DFT results

We ran r²SCAN on Ni6SiSe2 (No. 107) and found that its volume is 12.8 Å³ per atom.
We ran PBE on Ba2NiRhO6 (Fm-3m) and found that its volume is 13.1 Å³ per atom.
When TlP6Cl (No. 7) is calculated with LDA, the density is 4.18 g/cm³.
We ran r2SCAN+rVV10 on FeTa2S6 (Cm) and found that its theoretical band gap is 1.34 eV.